Computed values

HSE06 on r2SCAN geometries predicts that an O atom (neighbours Ga at 1.84 Å (which has 4 O), Ga at 1.86 Å (4 O), Ga at 1.87 Å (3 O); 2.72 Å from the defect) at interstitial H (charge -1; as H on metal; nearest metals Ga at 1.5 Å, Ga at 2.6 Å, Ga at 2.6 Å, Ga at 2.7 Å and Ga at 3.4 Å) in Ga2O3 in the amorphous state (remark: such values missed their lab check; a learned potential made the glass; usually not the lowest form at this charge) has a ¹⁷O quadrupolar coupling constant C_Q of 5.52 MHz and a quadrupolar asymmetry parameter ηQ of 0.21.

HSE06 on r2SCAN geometries gives an O atom (bonded to 1 Ga and 2 Zn; 2.66 Å from the defect) at an O vacancy holding one H (charge -1; as H on metal; the missing O was bonded to 2 Ga and 1 Zn; nearest metals Ga at 1.5 Å, Ga at 1.5 Å, Zn at 2.1 Å, Zn at 3.5 Å and Zn at 3.6 Å) in amorphous In-Ga-Zn oxide (In:Ga:Zn = 1:4:1) (remark: such values missed their lab check; a learned potential made the glass; metals trap two of the electrons, and in HSE06 such forms are almost never as stable as charge +1) a ¹⁷O quadrupolar coupling constant C_Q of 3.22 MHz.

LAK on r2SCAN geometries gives an O atom (bonded to 2 In and 2 Zn; 3.94 Å from the defect) (the higher in coupling of 2 such) at an O vacancy holding two H (charge +2; as one H on metal and a hydroxyl; the missing O was bonded to 2 In and 2 Zn; nearest metals In at 2.1 Å, Zn at 2.1 Å, Zn at 2.4 Å, In at 2.8 Å and Zn at 3.0 Å) in amorphous In-Zn-O with In:Zn = 1:2 (remark: such values missed their lab check; a learned potential made the glass) a ¹⁷O quadrupolar coupling constant C_Q of 1.54 MHz.

r2SCAN with semicore states predicts that an O atom (bonded to 2 In and 1 Ga at 1.92 to 2.15 Å) in amorphous In-Ga oxide (In:Ga = 2:1) (defect-free, quenched sample 5) (remark: such values missed their lab check; a learned potential made the glass) has a ¹⁷O quadrupolar coupling constant C_Q of 3.89 MHz.

HSE06 on r2SCAN geometries gives an O atom (bonded to 2 Ga and 1 Zn; 3.42 Å from the defect) at an O vacancy holding one H (charge +1; as H on metal; the missing O was bonded to 2 Ga and 1 Zn; nearest metals Ga at 1.5 Å, Ga at 2.1 Å, Zn at 2.3 Å, Ga at 3.3 Å and Ga at 3.4 Å) in amorphous Ga-Zn-O with Ga:Zn = 1:1 (remark: such values missed their lab check; a learned potential made the glass) a ¹⁷O quadrupolar coupling constant C_Q of 5.39 MHz.

LAK on r2SCAN geometries predicts that an O atom (bonded to 3 Ga at 1.85 to 1.89 Å) in amorphous In-Ga-O with In:Ga = 1:1 (defect-free quenched configuration #8) (remark: such values missed their lab check; a learned potential made the glass) has a ¹⁷O quadrupolar coupling constant C_Q of 4.21 MHz.

LAK on r2SCAN geometries predicts that an O atom (bonded to 1 Ga and 3 Zn at 1.87 to 2.27 Å) in amorphous Ga-Zn-O with Ga:Zn = 1:5 (defect-free quenched configuration #5) (remark: such values missed their lab check; a learned potential made the glass) has a ¹⁷O quadrupolar coupling constant C_Q of -3.10 MHz.

LAK on r2SCAN geometries predicts that an O atom (bonded to 2 In and 2 Zn; 3.39 Å from the defect) at an O vacancy with one H 3.5 Å away (charge -1; as H on metal; the missing O was bonded to 1 In and 3 Zn; the metals nearest to the vacant site are Zn at 1.5 Å, Zn at 2.0 Å, Zn at 2.1 Å, In at 2.1 Å and In at 3.5 Å) in amorphous In-Zn-O with In:Zn = 1:3 (remark: such values missed their lab check; a learned potential made the glass; it may ionize in a larger cell; metals trap two of the electrons, and in HSE06 such forms are almost never as stable as charge +1) has a ¹⁷O quadrupolar coupling constant C_Q of -2.20 MHz.

HSE06 on r2SCAN geometries gives an O atom (bonded to 1 In and 3 Zn; 3.15 Å from the defect) at interstitial H (charge -1; as H on metal; nearest metals Zn at 1.6 Å, Zn at 1.8 Å, Zn at 2.2 Å, Zn at 3.3 Å and Zn at 3.3 Å) in amorphous In-Zn-O with In:Zn = 1:5 (remark: such values missed their lab check; a learned potential made the glass; usually not the lowest form at this charge; includes a lasting rearrangement of the glass) a ¹⁷O quadrupolar coupling constant C_Q of -2.28 MHz.

r2SCAN with semicore states predicts that an O atom (bonded to 4 Ga at 1.86 to 2.07 Å) in amorphous In-Ga-O with In:Ga = 1:5 (defect-free quenched configuration #6) (remark: such values missed their lab check; a learned potential made the glass) has a ¹⁷O quadrupolar coupling constant C_Q of -2.65 MHz.

LAK on r2SCAN geometries predicts that an O atom (neighbours Ga at 1.82 Å (which has 4 O), Zn at 1.91 Å (4 O), In at 2.08 Å (4 O); 3.29 Å from the defect) at an O vacancy holding two H (charge 0; as two H on metals; the missing O was bonded to 4 Zn; nearest metals Zn at 1.8 Å, Zn at 2.1 Å, Zn at 2.4 Å, Zn at 2.8 Å and Ga at 3.4 Å) in amorphous multicomponent oxide with In, Ga and Zn cations in a mole ratio of 1:3:6 (remark: such values missed their lab check; a learned potential made the glass) has a ¹⁷O quadrupolar coupling constant C_Q of 4.65 MHz and a quadrupolar asymmetry parameter ηQ of 0.12.

r2SCAN with semicore states gives an O atom (bonded to 3 In and 1 Zn at 2.04 to 2.16 Å) in amorphous multicomponent oxide with In, Ga and Zn cations in a mole ratio of 3:1:1 (defect-free quenched configuration #7) (remark: such values missed their lab check; a learned potential made the glass) a ¹⁷O quadrupolar coupling constant C_Q of 2.75 MHz.

LAK on r2SCAN geometries gives an O atom (bonded to 4 In at 2.16 to 2.45 Å) in amorphous In-Zn-O with In:Zn = 5:1 (defect-free quenched configuration #3) (remark: such values missed their lab check; a learned potential made the glass) a ¹⁷O quadrupolar coupling constant C_Q of 3.01 MHz.

LAK on r2SCAN geometries gives an O atom (bonded to 2 In and 2 Ga; 3.56 Å from the defect) at an O vacancy holding one H (charge -1; as H on metal; the missing O was bonded to 3 In and 1 Zn; nearest metals In at 2.1 Å, In at 2.1 Å, In at 2.4 Å, Zn at 2.4 Å and Zn at 3.0 Å) in amorphous InGaZnO4 (remark: such values missed their lab check; a learned potential made the glass; it may ionize in a larger cell; metals trap two of the electrons, and in HSE06 such forms are almost never as stable as charge +1) a ¹⁷O quadrupolar coupling constant C_Q of 1.63 MHz.

LAK on r2SCAN geometries predicts that an O atom (neighbours Ga at 1.83 Å (which has 4 O), Ga at 1.86 Å (4 O), Ga at 1.99 Å (5 O); 2.38 Å from the defect) at an O vacancy holding one H (charge +1; as H on metal; the missing O was bonded to 3 Ga; nearest metals Ga at 1.7 Å, Ga at 2.3 Å, Ga at 2.5 Å, Ga at 2.9 Å and Ga at 3.3 Å) in amorphous Ga-Zn-O with Ga:Zn = 5:1 (remark: such values missed their lab check; a learned potential made the glass) has a ¹⁷O quadrupolar coupling constant C_Q of 5.32 MHz and a quadrupolar asymmetry parameter ηQ of 0.59.

HSE06 on r2SCAN geometries gives an O atom (bonded to 4 In; 2.58 Å from the defect) at an O vacancy holding one H (charge +1; as H on metal; the missing O was bonded to 4 In; nearest metals In at 2.1 Å, In at 2.2 Å, In at 2.3 Å, In at 2.8 Å and In at 3.8 Å) in amorphous multicomponent oxide with In, Ga and Zn cations in a mole ratio of 4:1:1 (remark: such values missed their lab check; a learned potential made the glass) a ¹⁷O quadrupolar coupling constant C_Q of 1.01 MHz.

r2SCAN meta-GGA gives an O atom (bonded to 1 In and 2 Ga; 3.05 Å from the defect) at an O vacancy (charge +2; the missing O was bonded to 2 In, 1 Ga and 1 Zn; nearest metals In at 2.5 Å, Zn at 2.5 Å, In at 2.6 Å, Ga at 3.1 Å and Ga at 3.1 Å) in amorphous multicomponent oxide with In, Ga and Zn cations in a mole ratio of 3:2:1 (remark: such values missed their lab check; a learned potential made the glass) a ¹⁷O quadrupolar coupling constant C_Q of 5.20 MHz and a quadrupolar asymmetry parameter ηQ of 0.79.

r2SCAN with semicore states predicts that an O atom (bonded to 1 In, 1 Ga and 1 Zn at 1.86 to 2.11 Å) in amorphous multicomponent oxide with In, Ga and Zn cations in a mole ratio of 2:3:1 (defect-free quenched configuration #7) (remark: such values missed their lab check; a learned potential made the glass) has a ¹⁷O quadrupolar coupling constant C_Q of 5.27 MHz.

HSE06 on r2SCAN geometries gives an O atom (bonded to 3 Ga and 1 Zn; 2.91 Å from the defect) at an O vacancy (charge +2; the missing O was bonded to 2 Ga and 1 Zn; nearest metals Zn at 2.8 Å, Ga at 2.9 Å, Ga at 3.0 Å, Zn at 3.0 Å and Ga at 3.3 Å) in amorphous Ga-Zn-O with Ga:Zn = 1:2 (remark: such values missed their lab check; a learned potential made the glass; includes a lasting rearrangement of the glass) a ¹⁷O quadrupolar coupling constant C_Q of -2.26 MHz.

HSE06 on r2SCAN geometries predicts that an O atom (bonded to 4 Zn; 3.00 Å from the defect) at an O vacancy with one H 3.4 Å away (charge -1; as H on metal; the missing O was bonded to 1 Ga and 2 Zn; the metals nearest to the vacant site are Zn at 1.6 Å, Zn at 1.7 Å, Zn at 2.1 Å, Zn at 2.2 Å and Zn at 3.3 Å) in amorphous In-Ga-Zn oxide (In:Ga:Zn = 1:1:4) (remark: such values missed their lab check; a learned potential made the glass; it may ionize in a larger cell; metals trap two of the electrons, and in HSE06 such forms are almost never as stable as charge +1; includes a lasting rearrangement of the glass) has a ¹⁷O quadrupolar coupling constant C_Q of -1.91 MHz.

r2SCAN meta-GGA predicts that an O atom (bonded to 1 In and 3 Zn; 3.44 Å from the defect) at an O vacancy (charge 0; the missing O was bonded to 3 In and 1 Zn; nearest metals In at 1.9 Å, Zn at 2.3 Å, In at 2.4 Å, In at 2.5 Å and Zn at 2.8 Å) in amorphous In-Ga-Zn oxide (In:Ga:Zn = 2:1:3) (remark: such values missed their lab check; a learned potential made the glass; it may ionize in a larger cell) has a ¹⁷O quadrupolar coupling constant C_Q of 2.62 MHz and a quadrupolar asymmetry parameter ηQ of 0.64.

LAK on r2SCAN geometries gives an O atom (bonded to 3 In and 1 Zn; 3.25 Å from the defect) at an O vacancy holding two H (charge 0; as two H on metals; the missing O was bonded to 2 In and 1 Ga; nearest metals In at 1.8 Å, In at 2.1 Å, Ga at 2.9 Å, In at 3.2 Å and In at 3.5 Å) in amorphous multicomponent oxide with In, Ga and Zn cations in a mole ratio of 10:1:1 (remark: such values missed their lab check; a learned potential made the glass) a ¹⁷O quadrupolar coupling constant C_Q of -1.75 MHz.

LAK on r2SCAN geometries predicts that an O atom (bonded to 4 In; 3.07 Å from the defect) at an O vacancy (charge 0; the missing O was bonded to 4 In; nearest metals In at 1.7 Å, In at 2.0 Å, In at 2.3 Å, In at 2.7 Å and In at 3.4 Å) in In2O3 in the amorphous state (remark: such values missed their lab check; a learned potential made the glass) has a ¹⁷O quadrupolar coupling constant C_Q of 2.37 MHz.

LAK on r2SCAN geometries predicts that an O atom (bonded to 2 In and 2 Zn; 3.29 Å from the defect) at an O vacancy holding two H (charge +2; as one H on metal and a hydroxyl; the missing O was bonded to 2 In and 1 Zn; nearest metals In at 1.8 Å, Zn at 2.5 Å, Zn at 2.7 Å, In at 2.8 Å and Zn at 3.2 Å) in amorphous In-Ga-Zn oxide (In:Ga:Zn = 2:1:2) (remark: such values missed their lab check; a learned potential made the glass; the structure isn't a minimum in HSE06; includes a lasting rearrangement of the glass; the sign means little, as η is near 1) has a ¹⁷O quadrupolar coupling constant C_Q of 2.66 MHz.

r2SCAN meta-GGA gives an O atom (bonded to 3 In and 1 Zn; 3.84 Å from the defect) at interstitial H (charge +1; as a hydroxyl; nearest metals In at 2.4 Å, Zn at 2.4 Å, In at 2.7 Å, Zn at 2.7 Å and In at 2.7 Å) in amorphous In-Zn-O with In:Zn = 1:1 (remark: such values missed their lab check; a learned potential made the glass) a ¹⁷O quadrupolar coupling constant C_Q of 2.52 MHz and a quadrupolar asymmetry parameter ηQ of 0.60.

r2SCAN meta-GGA predicts that an O atom (bonded to 2 In and 1 Ga; 3.78 Å from the defect) at an O vacancy holding two H (charge +2; as one H on metal and a hydroxyl; the missing O was bonded to 4 In; nearest metals In at 2.2 Å, In at 2.2 Å, In at 2.2 Å, In at 2.7 Å and In at 3.8 Å) in amorphous In-Ga-O with In:Ga = 3:1 (remark: such values missed their lab check; a learned potential made the glass) has a ¹⁷O quadrupolar coupling constant C_Q of 5.39 MHz and a quadrupolar asymmetry parameter ηQ of 0.61.

r2SCAN with semicore states gives an O atom (bonded to 3 Ga at 1.80 to 1.98 Å) in amorphous In-Ga-O with In:Ga = 1:2 (defect-free quenched configuration #4) (remark: such values missed their lab check; a learned potential made the glass) a ¹⁷O quadrupolar coupling constant C_Q of 4.64 MHz.

HSE06 on r2SCAN geometries gives an O atom (bonded to 3 Ga; 2.94 Å from the defect) at an O vacancy holding one H (charge +1; as H on metal; the missing O was bonded to 3 Ga; nearest metals Ga at 1.6 Å, Ga at 2.2 Å, Ga at 2.7 Å, Zn at 3.2 Å and Ga at 3.5 Å) in amorphous Ga-Zn-O with Ga:Zn = 2:1 (remark: such values missed their lab check; a learned potential made the glass) a ¹⁷O quadrupolar coupling constant C_Q of 5.76 MHz.

LAK on r2SCAN geometries gives an O atom (bonded to 1 In and 3 Zn; 2.59 Å from the defect) at interstitial H (charge -1; as a hydroxyl; nearest metals Zn at 2.4 Å, In at 2.4 Å, Zn at 2.4 Å, In at 2.5 Å and Zn at 2.9 Å) in amorphous multicomponent oxide with In, Ga and Zn cations in a mole ratio of 5:1:6 (remark: such values missed their lab check; a learned potential made the glass; the structure isn't a minimum in HSE06; it may ionize in a larger cell; metals trap two of the electrons, and in HSE06 such forms are almost never as stable as charge +1) a ¹⁷O quadrupolar coupling constant C_Q of -1.55 MHz.

r2SCAN meta-GGA gives an O atom (bonded to 1 In and 3 Zn; 2.97 Å from the defect) at interstitial H (charge -1; as H on metal; nearest metals Zn at 1.7 Å, In at 1.9 Å, In at 2.7 Å, In at 3.1 Å and In at 3.2 Å) in amorphous In-Zn-O with In:Zn = 2:1 (remark: such values missed their lab check; a learned potential made the glass; usually not the lowest form at this charge; the sign means little, as η is near 1) a ¹⁷O quadrupolar coupling constant C_Q of -2.59 MHz and a quadrupolar asymmetry parameter ηQ of 0.93.

HSE06 on r2SCAN geometries predicts that an O atom (bonded to 2 In and 2 Ga; 2.67 Å from the defect) at interstitial H (charge -1; as a hydroxyl; nearest metals In at 2.6 Å, In at 2.6 Å, Ga at 2.7 Å, Ga at 2.8 Å and Ga at 3.0 Å) in amorphous In-Ga-Zn oxide (In:Ga:Zn = 1:2:1) (remark: such values missed their lab check; a learned potential made the glass; metals trap two of the electrons, and in HSE06 such forms are almost never as stable as charge +1; includes a lasting rearrangement of the glass) has a ¹⁷O quadrupolar coupling constant C_Q of -4.06 MHz.